Relaxed structures from a DFT study of interstitial O at the threading mixed (a+c) dislocation in GaN (P63mc)

They can include metastable forms and reference structures, such as a clean host or a free molecule. Learned potentials proposed many of the starting structures, and made any amorphous part.

The defect in the dipole's cell (Ga336N336O, charge -2), relaxed in r2SCAN:
673
Lattice="19.2073 -19.3712 2.4399 18.9034 19.3712 -3.2153 0 0 10.3674" pbc="T T T"
N 16.962 11.993 -1.876
N 21.714 9.218 -1.778
N 20.175 11.986 -1.761
N 23.343 11.99 -1.794
N 15.49 14.827 -1.832
N 18.734 14.768 -1.666
Ga 13.679 10.175 -1.557
N 21.927 14.76 -1.638
Ga 28.053 7.437 -1.5
N 17.475 17.565 -1.451
Ga 26.46 10.151 -1.371
N 20.644 17.532 -1.434
Ga 16.898 10.123 -1.281
Ga 15.343 12.946 -1.333
Ga 26.659 4.649 -1.155
Ga 24.936 7.401 -1.206
Ga 20.121 10.135 -1.152
Ga 23.312 10.149 -1.181
Ga 24.945 12.908 -1.185
Ga 18.552 7.356 -1.142
Ga 21.767 7.388 -1.088
Ga 18.577 12.901 -1.135
Ga 21.781 12.903 -1.092
Ga 17.152 15.7 -1.014
Ga 20.336 4.619 -0.912
Ga 23.519 4.647 -0.945
Ga 20.362 15.671 -0.943
Ga 28.751 1.947 -0.834
Ga 35.372 1.008 -0.65
Ga 25.401 1.909 -0.692
Ga 19.094 18.455 -0.723
Ga 19.127 1.83 -0.618
Ga 22.272 1.87 -0.63
Ga 32.292 1.329 -0.479
Ga 27.362 -0.797 -0.366
N 32.6 4.844 -0.371
Ga 21.062 -0.92 -0.291
Ga 24.224 -0.882 -0.329
N 7.087 4.644 -0.278
N 30.704 2.274 -0.23
Ga 12.847 0.538 -0.119
Ga 34.164 3.81 -0.118
N 10.355 4.579 -0.11
N 8.866 7.399 -0.061
Ga 26.228 -3.632 0.021
Ga 9.884 0.84 0.035
Ga 3.579 0.92 0.05
Ga 6.738 0.911 0.041
N 31.322 -4.404 0.101
N 10.527 10.209 0.098
Ga 29.471 -3.575 0.245
N 12.12 7.33 0.22
Ga 16.798 -3.792 0.325
Ga 5.451 3.699 0.265
Ga 8.658 3.667 0.333
N 29.512 4.871 0.301
Ga 28.018 -6.388 0.364
N 13.713 4.416 0.405
N 27.979 7.491 0.44
N 13.723 10.187 0.417
Ga 7.216 6.474 0.456
Ga 11.927 3.58 0.561
Ga 31.132 3.908 0.567
Ga 10.431 6.42 0.641
N 15.327 7.291 0.59
N 26.405 10.19 0.574
N 15.379 12.967 0.637
Ga 31.276 -6.279 0.715
N 12.204 -4.768 0.731
N 24.895 7.417 0.739
N 16.919 10.127 0.685
Ga 15.403 -6.581 0.839
N 26.576 4.683 0.788
N 18.564 7.337 0.821
N 20.118 10.139 0.806
N 23.283 10.167 0.769
N 18.576 12.92 0.826
N 24.897 12.948 0.765
N 10.643 -7.432 0.888
N 17.121 4.513 0.931
Ga 29.61 6.614 0.922
N 21.759 7.38 0.866
Ga 12.083 9.216 0.864
N 21.755 12.928 0.862
N 17.136 15.728 0.949
N 33.521 -1.707 0.96
N 20.351 4.589 1.048
N 23.507 4.629 1.007
Ga 13.673 6.298 1.017
N 20.329 15.705 1.014
Ga 13.846 -9.26 1.077
N 28.485 1.96 1.126
Ga 28.018 9.275 1.068
Ga 13.687 12.074 1.062
N 7.554 -7.392 1.236
Ga 13.847 -4.064 1.191
Ga 33.118 -3.562 1.208
Ga 15.275 9.186 1.185
N 19.056 18.498 1.233
Ga 12.277 -6.584 1.339
N 9.226 -4.666 1.27
N 35.466 1.025 1.303
N 19.147 1.787 1.341
N 22.289 1.84 1.326
N 25.398 1.877 1.261
Ga 26.515 6.516 1.297
Ga 24.886 9.241 1.339
Ga 16.933 11.988 1.342
N 30.347 -0.564 1.357
N 32.491 1.172 1.436
N 16 1.642 1.36
Ga 28.198 3.809 1.356
Ga 16.951 6.409 1.404
Ga 18.512 9.205 1.401
Ga 23.344 11.989 1.439
Ga 15.443 14.803 1.377
Ga 10.691 -9.24 1.504
N 6.163 -4.611 1.496
Ga 20.192 6.456 1.547
Ga 23.378 6.48 1.514
Ga 21.721 9.227 1.452
Ga 20.159 11.98 1.465
N 11.203 -1.986 1.569
N 24.233 -0.927 1.629
N 27.351 -0.871 1.586
Ga 15.607 3.515 1.595
Ga 21.904 14.746 1.591
Ga 18.701 14.75 1.555
N 8.062 -1.851 1.686
N 14.765 -1.36 1.713
N 17.902 -1.052 1.73
N 21.076 -0.962 1.667
Ga 35.154 -0.842 1.713
Ga 30.377 1.507 1.728
Ga 18.808 3.66 1.749
Ga 25.132 3.734 1.67
Ga 9.165 -6.508 1.783
N 4.904 -1.835 1.759
N 12.829 0.567 1.81
Ga 21.993 3.703 1.768
N 34.177 3.866 1.812
Ga 17.436 17.544 1.766
Ga 20.606 17.515 1.791
Ga 10.831 -3.825 1.854
Ga 32.157 -0.621 1.871
Ga 27.065 1.02 1.939
N 19.879 -3.745 2.028
N 23.039 -3.714 1.951
N 26.254 -3.685 1.987
N 3.615 0.942 2.005
N 6.766 0.939 1.996
N 9.899 0.882 1.986
Ga 23.926 0.949 2.049
N 23.082 -14.719 2.125
Ga 7.768 -3.712 2.136
Ga 17.662 0.834 2.111
Ga 20.787 0.914 2.084
Ga 33.972 2.004 2.15
N 19.918 -14.71 2.192
N 21.63 -6.483 2.197
N 24.823 -6.46 2.177
N 29.548 -3.59 2.201
N 5.481 3.722 2.223
N 21.641 -11.973 2.274
N 24.836 -11.965 2.256
N 23.277 -9.221 2.267
N 26.493 -9.196 2.324
N 28.062 -6.401 2.331
N 16.775 -3.876 2.262
Ga 4.633 -3.695 2.253
Ga 29.036 -1.658 2.266
Ga 14.649 0.58 2.257
N 8.69 3.701 2.296
N 16.805 -14.638 2.387
N 18.488 -11.954 2.436
N 20.103 -9.237 2.366
N 18.482 -6.528 2.381
Ga 19.559 -1.879 2.446
Ga 22.721 -1.838 2.387
Ga 25.881 -1.795 2.373
Ga 12.883 -1.408 2.414
Ga 9.709 -1.004 2.389
N 7.24 6.492 2.417
Ga 19.627 -18.443 2.519
Ga 16.395 -2.03 2.54
Ga 3.354 -0.923 2.486
Ga 6.525 -0.932 2.452
N 11.96 3.598 2.518
N 31.082 3.765 2.477
N 16.949 -9.238 2.626
N 10.467 6.435 2.608
Ga 21.485 -15.678 2.724
N 31.341 -6.287 2.697
Ga 21.502 -4.616 2.697
Ga 24.684 -4.579 2.672
Ga 11.564 1.702 2.719
Ga 8.389 1.82 2.728
Ga 2.068 1.851 2.733
Ga 5.223 1.853 2.712
Ga 18.347 -15.663 2.838
N 15.347 -11.907 2.756
N 15.345 -6.548 2.779
Ga 27.947 -4.486 2.813
Ga 32.65 4.676 2.834
N 12.119 9.206 2.837
Ga 20.069 -12.91 2.944
Ga 23.23 -12.902 2.856
Ga 21.705 -10.146 2.944
Ga 24.882 -10.119 2.917
Ga 23.246 -7.364 2.851
Ga 26.45 -7.319 2.908
Ga 18.396 -4.675 2.867
Ga 7.106 4.62 2.944
N 29.56 6.532 2.858
Ga 28.09 -10.105 3.038
N 13.793 -9.224 3.017
Ga 20.097 -7.402 2.959
N 13.727 -3.771 3.008
N 13.736 6.306 2.995
N 27.975 9.238 3.01
N 13.718 12.078 3.037
Ga 18.559 -10.152 3.124
Ga 29.682 -7.262 3.136
Ga 10.363 4.538 3.103
Ga 16.939 -12.869 3.178
N 12.202 -11.872 3.208
Ga 16.975 -7.428 3.243
N 33.113 -3.541 3.174
N 26.454 6.487 3.246
Ga 8.856 7.39 3.156
N 15.308 9.181 3.158
N 12.216 -6.52 3.279
Ga 15.321 -4.712 3.336
Ga 31.316 -4.39 3.325
N 28.117 3.766 3.308
N 24.856 9.231 3.287
Ga 10.493 10.212 3.31
N 16.958 12.001 3.31
N 10.635 -9.195 3.445
N 16.977 6.388 3.371
Ga 12.082 7.311 3.43
N 18.526 9.202 3.363
N 21.713 9.22 3.406
N 20.172 11.991 3.423
N 23.341 11.995 3.39
N 15.487 14.846 3.352
Ga 15.419 -10.131 3.455
N 15.537 3.528 3.531
Ga 29.764 4.695 3.513
N 20.18 6.434 3.505
N 23.34 6.453 3.466
N 18.729 14.778 3.519
N 21.924 14.764 3.546
Ga 13.825 -12.794 3.608
N 25.068 3.687 3.62
Ga 13.759 4.43 3.645
Ga 13.678 10.182 3.627
Ga 13.843 -7.438 3.677
N 9.105 -6.459 3.726
N 35.123 -0.81 3.672
N 30.24 1.291 3.748
N 18.762 3.63 3.707
N 21.941 3.663 3.723
Ga 28.06 7.427 3.681
N 20.636 17.541 3.749
N 17.462 17.59 3.73
N 10.735 -3.737 3.79
N 32.119 -0.586 3.789
Ga 15.297 7.303 3.801
Ga 26.461 10.151 3.814
Ga 12.267 -10.101 3.876
N 27.018 0.957 3.89
Ga 16.896 10.127 3.904
Ga 15.34 12.956 3.854
Ga 12.351 -4.725 3.976
N 20.734 0.865 4.036
N 23.873 0.895 4.002
Ga 26.64 4.703 4.037
Ga 18.551 7.357 4.042
Ga 24.93 7.414 3.977
Ga 20.12 10.137 4.032
Ga 23.309 10.154 4.003
Ga 18.575 12.907 4.049
Ga 24.944 12.909 4
Ga 10.709 -7.415 4.133
N 7.702 -3.659 4.083
N 17.612 0.794 4.06
N 33.86 2.106 4.091
Ga 17.084 4.564 4.144
Ga 21.766 7.39 4.096
Ga 21.779 12.907 4.092
N 4.583 -3.652 4.205
N 28.922 -1.774 4.228
Ga 33.486 -1.73 4.192
N 14.612 0.554 4.19
Ga 28.57 2.059 4.232
Ga 23.519 4.647 4.24
Ga 17.151 15.715 4.172
Ga 20.361 15.676 4.242
N 22.656 -1.892 4.341
N 25.812 -1.854 4.325
N 12.825 -1.325 4.349
N 9.649 -0.951 4.349
Ga 20.338 4.619 4.272
N 19.501 -1.934 4.401
N 3.305 -0.881 4.441
N 6.468 -0.883 4.408
Ga 32.114 1.338 4.368
N 19.678 -18.42 4.474
Ga 7.577 -7.389 4.479
Ga 9.255 -4.692 4.514
N 16.389 -2.108 4.491
Ga 30.331 -0.563 4.47
Ga 25.445 1.908 4.483
Ga 19.088 18.46 4.467
N 21.447 -4.659 4.649
N 24.646 -4.617 4.632
Ga 35.322 0.982 4.555
Ga 15.983 1.718 4.583
Ga 19.134 1.83 4.567
Ga 22.29 1.871 4.556
N 21.513 -15.655 4.679
Ga 6.154 -4.625 4.732
N 11.5 1.785 4.677
N 2.007 1.892 4.688
N 5.175 1.893 4.668
N 8.348 1.868 4.685
N 18.372 -15.633 4.788
N 23.243 -12.885 4.811
N 23.225 -7.381 4.806
N 18.317 -4.732 4.812
N 27.931 -4.531 4.781
Ga 11.151 -2.073 4.803
Ga 27.348 -0.789 4.811
N 32.573 4.783 4.802
N 20.07 -12.892 4.894
N 21.692 -10.143 4.895
N 24.889 -10.116 4.874
N 20.052 -7.421 4.906
N 26.454 -7.334 4.871
Ga 8.029 -1.885 4.913
Ga 21.06 -0.921 4.895
Ga 24.217 -0.883 4.863
N 7.085 4.645 4.906
N 28.114 -10.106 5.004
Ga 4.87 -1.855 4.987
Ga 14.736 -1.28 4.951
Ga 17.886 -0.991 4.952
Ga 34.173 3.816 5.043
N 16.926 -12.846 5.12
N 18.528 -10.15 5.069
N 29.719 -7.279 5.11
Ga 12.848 0.539 5.065
N 10.354 4.58 5.074
N 8.866 7.402 5.123
Ga 18.145 -17.5 5.24
N 16.908 -7.459 5.186
Ga 23.019 -3.671 5.177
Ga 26.221 -3.616 5.21
Ga 9.883 0.841 5.219
Ga 3.572 0.921 5.235
Ga 6.735 0.912 5.225
N 15.205 -4.806 5.273
N 31.318 -4.369 5.294
Ga 19.869 -3.704 5.261
N 10.526 10.215 5.281
Ga 19.968 -14.746 5.427
Ga 23.116 -14.745 5.355
N 15.369 -10.146 5.396
Ga 21.632 -6.454 5.429
Ga 24.809 -6.42 5.405
Ga 29.486 -3.471 5.449
Ga 5.449 3.699 5.449
N 12.12 7.332 5.403
N 13.781 -12.826 5.541
Ga 21.67 -11.983 5.507
Ga 24.846 -11.969 5.482
Ga 23.284 -9.206 5.497
Ga 26.482 -9.178 5.546
Ga 28.031 -6.352 5.549
Ga 16.797 -3.795 5.51
Ga 8.657 3.668 5.517
N 29.693 4.669 5.484
Ga 16.87 -14.696 5.62
Ga 20.128 -9.23 5.603
N 13.77 -7.472 5.618
Ga 18.503 -6.502 5.622
N 13.711 4.418 5.588
Ga 7.216 6.475 5.64
N 28.025 7.422 5.621
N 13.722 10.192 5.6
Ga 18.535 -11.978 5.675
Ga 11.927 3.581 5.744
N 12.209 -10.132 5.815
Ga 10.431 6.421 5.824
N 15.328 7.293 5.774
N 26.425 10.164 5.759
N 15.373 12.982 5.821
Ga 16.991 -9.259 5.868
Ga 31.271 -6.264 5.9
N 12.203 -4.771 5.914
Ga 31.307 3.758 5.904
N 24.914 7.406 5.926
N 16.918 10.132 5.869
N 24.904 12.937 5.949
Ga 15.407 -11.967 5.999
Ga 15.402 -6.585 6.024
N 26.627 4.67 5.98
N 18.566 7.338 6.005
N 21.766 7.378 6.05
Ga 12.083 9.219 6.047
N 20.12 10.138 5.989
N 23.291 10.162 5.954
N 18.576 12.921 6.009
N 21.758 12.926 6.046
N 10.645 -7.437 6.073
N 17.125 4.513 6.114
Ga 29.658 6.498 6.059
N 17.134 15.735 6.132
N 33.53 -1.657 6.164
N 28.575 1.95 6.176
N 20.36 4.589 6.232
N 23.527 4.625 6.19
Ga 13.673 6.299 6.201
Ga 28.04 9.23 6.243
Ga 13.685 12.079 6.245
N 20.33 15.704 6.198
Ga 13.847 -9.27 6.261
N 31.939 1.882 6.284
N 7.553 -7.391 6.423
Ga 13.846 -4.068 6.376
Ga 33.112 -3.561 6.386
N 30.426 -0.714 6.353
N 25.472 1.872 6.434
Ga 15.275 9.188 6.368
N 19.062 18.498 6.42
Ga 12.283 -11.941 6.452
Ga 12.277 -6.588 6.523
N 9.226 -4.667 6.455
N 35.281 1.061 6.517
N 16.005 1.641 6.543
N 19.157 1.787 6.524
N 22.314 1.84 6.509
Ga 28.248 3.779 6.534
Ga 26.534 6.502 6.494
Ga 24.894 9.233 6.523
Ga 16.93 11.994 6.525
Ga 16.953 6.41 6.588
Ga 18.512 9.207 6.584
Ga 21.725 9.225 6.636
Ga 20.159 11.98 6.648
Ga 23.347 11.984 6.623
Ga 15.431 14.822 6.564
Ga 10.698 -9.249 6.688
N 6.161 -4.609 6.681
Ga 20.197 6.456 6.731
Ga 23.387 6.477 6.697
Ga 18.699 14.75 6.739
N 11.203 -1.987 6.753
N 24.241 -0.924 6.816
N 27.363 -0.86 6.752
Ga 15.613 3.513 6.781
Ga 25.157 3.725 6.847
Ga 21.905 14.743 6.775
N 8.061 -1.851 6.87
N 4.9 -1.832 6.943
N 14.766 -1.36 6.897
N 17.904 -1.053 6.914
N 21.081 -0.961 6.851
Ga 35.154 -0.83 6.927
Ga 30.184 1.179 6.948
Ga 18.815 3.659 6.932
Ga 9.167 -6.511 6.966
Ga 10.831 -3.826 7.037
N 12.83 0.567 6.994
Ga 22.007 3.703 6.952
N 34.122 3.921 7.002
Ga 17.445 17.541 6.962
Ga 20.611 17.513 6.977
N 23.04 -3.71 7.134
Ga 32.083 -0.824 7.081
N 18.054 -17.453 7.2
N 19.879 -3.745 7.212
N 26.252 -3.676 7.171
N 3.592 0.945 7.19
N 6.758 0.939 7.18
N 9.897 0.881 7.17
Ga 23.968 0.957 7.231
Ga 27.156 1.027 7.212
N 23.08 -14.719 7.309
Ga 7.768 -3.712 7.32
Ga 17.668 0.834 7.295
Ga 20.803 0.916 7.266
Ga 33.726 2.077 7.281
N 19.916 -14.712 7.377
N 24.836 -11.962 7.439
N 21.631 -6.482 7.38
N 24.824 -6.456 7.362
N 16.774 -3.877 7.447
Ga 4.632 -3.693 7.437
N 29.541 -3.493 7.394
Ga 14.651 0.58 7.441
N 5.473 3.721 7.407
N 21.641 -11.972 7.458
N 20.103 -9.237 7.55
N 23.277 -9.219 7.451
N 26.495 -9.189 7.507
N 28.069 -6.381 7.509
N 8.688 3.699 7.48
N 16.809 -14.638 7.565
N 18.488 -11.955 7.62
N 18.48 -6.529 7.565
Ga 19.562 -1.877 7.63
Ga 22.726 -1.833 7.573
Ga 25.894 -1.784 7.556
Ga 29.048 -1.462 7.613
Ga 12.883 -1.407 7.597
Ga 9.708 -1.005 7.573
Ga 6.523 -0.932 7.636
N 7.237 6.489 7.6
Ga 19.609 -18.447 7.707
Ga 16.396 -2.031 7.724
Ga 3.35 -0.922 7.672
N 11.959 3.597 7.702
N 16.945 -9.244 7.81
O 31.102 4.069 7.763
N 10.467 6.432 7.791
Ga 21.483 -15.679 7.909
N 15.345 -11.924 7.94
N 31.338 -6.276 7.878
Ga 21.503 -4.614 7.881
Ga 24.686 -4.574 7.858
Ga 11.564 1.701 7.902
Ga 8.386 1.819 7.911
Ga 2.037 1.852 7.915
Ga 5.212 1.852 7.896
Ga 18.344 -15.668 8.018
Ga 23.23 -12.901 8.04
Ga 23.248 -7.362 8.035
N 15.342 -6.553 7.963
Ga 27.962 -4.451 7.99
N 29.554 6.545 8.003
N 12.121 9.2 8.02
Ga 20.069 -12.911 8.128
Ga 21.705 -10.146 8.127
Ga 24.883 -10.116 8.099
Ga 20.097 -7.401 8.142
Ga 26.457 -7.309 8.088
Ga 18.396 -4.675 8.05
Ga 7.102 4.617 8.127
Ga 32.74 4.83 8.097
Ga 28.09 -10.102 8.221
N 13.787 -9.236 8.201
N 13.726 -3.776 8.192
N 13.736 6.304 8.179
N 27.975 9.238 8.185
N 13.721 12.065 8.22
Ga 18.559 -10.153 8.308
Ga 29.68 -7.254 8.319
N 33.097 -3.502 8.349
Ga 10.361 4.536 8.286
Ga 8.854 7.385 8.339
N 15.309 9.177 8.341
Ga 16.943 -12.872 8.364
N 12.209 -11.9 8.389
Ga 16.974 -7.432 8.426
N 26.467 6.46 8.439
N 12.214 -6.527 8.463
Ga 15.32 -4.716 8.52
Ga 31.307 -4.374 8.505
N 29.474 0.489 8.524
N 28.151 3.674 8.469
N 18.528 9.199 8.546
N 24.86 9.221 8.471
Ga 10.493 10.203 8.493
Ga 15.416 -10.141 8.634
N 10.641 -9.212 8.628
N 16.978 6.387 8.554
N 23.34 6.452 8.648
Ga 12.082 7.307 8.613
N 15.536 3.527 8.715
N 20.18 6.434 8.688
Ga 13.826 -12.833 8.761
N 25.058 3.682 8.792
Ga 13.759 4.428 8.828
Ga 29.638 4.782 8.771
Ga 13.841 -7.448 8.86
N 9.108 -6.467 8.909
N 35.145 -0.795 8.869
N 32.119 -0.476 8.947
N 18.76 3.63 8.889
N 21.937 3.664 8.905
N 10.735 -3.741 8.973
Ga 15.297 7.3 8.984
Ga 12.267 -10.126 9.059
N 26.939 0.973 9.138
Ga 12.35 -4.731 9.16
N 17.607 0.794 9.243
N 20.72 0.863 9.216
N 23.836 0.891 9.177
N 33.896 2.114 9.226
Ga 10.71 -7.429 9.315
N 7.703 -3.663 9.266
Ga 17.083 4.564 9.328
N 4.585 -3.657 9.389
Ga 33.491 -1.671 9.401
N 14.61 0.554 9.374
N 22.658 -1.894 9.526
N 25.821 -1.868 9.509
N 12.825 -1.327 9.533
N 9.65 -0.953 9.533
N 19.502 -1.934 9.584
N 28.952 -1.932 9.601
N 3.309 -0.883 9.626
N 6.47 -0.885 9.592
N 19.613 -18.409 9.663
Ga 7.586 -7.406 9.66
Ga 9.256 -4.699 9.697
N 16.389 -2.107 9.674
N 21.446 -4.659 9.833
N 24.642 -4.623 9.817
Ga 30.311 -0.606 9.822
Ga 15.98 1.718 9.766
N 5.18 1.893 9.85
N 21.497 -15.656 9.862
Ga 6.157 -4.632 9.915
N 11.5 1.784 9.86
N 2.019 1.894 9.867
N 8.35 1.867 9.867
N 18.34 -15.628 9.967
N 23.238 -12.889 9.994
N 23.222 -7.385 9.989
N 18.318 -4.73 9.994
N 27.904 -4.598 9.957
Ga 11.151 -2.076 9.986
N 20.064 -12.894 10.078
N 21.69 -10.146 10.078
N 24.883 -10.124 10.057
N 20.052 -7.421 10.089
N 26.443 -7.357 10.051
Ga 8.03 -1.888 10.096
Ga 14.737 -1.279 10.134
Ga 17.886 -0.99 10.135
N 28.113 -10.113 10.187
Ga 4.874 -1.858 10.171
N 16.92 -12.84 10.307
N 18.528 -10.148 10.253
N 29.718 -7.294 10.294
Ga 18.061 -17.487 10.42
N 16.911 -7.451 10.368
Ga 19.87 -3.702 10.444
Ga 23.02 -3.672 10.36
Ga 23.107 -14.748 10.538
N 15.206 -4.802 10.457
Ga 19.951 -14.75 10.611
N 15.373 -10.121 10.574
Ga 21.632 -6.454 10.612
Ga 24.807 -6.427 10.586
N 13.78 -12.754 10.702
Ga 21.666 -11.986 10.691
Ga 24.842 -11.975 10.665
Ga 23.282 -9.21 10.68
Ga 26.476 -9.191 10.729
Ga 16.854 -14.69 10.814
Ga 20.128 -9.23 10.787
N 13.77 -7.465 10.8
Ga 18.506 -6.498 10.805
Ga 18.534 -11.976 10.86
N 12.205 -10.115 10.999
Ga 16.998 -9.247 11.051
Ga 15.417 -11.929 11.181
Ga 12.266 -11.916 11.636
N 18.087 -17.439 12.365
